formula; space group; functional; formation energy [eV per atom]
tetragonal AgKH3; I4/mmm; r²SCAN; -0.04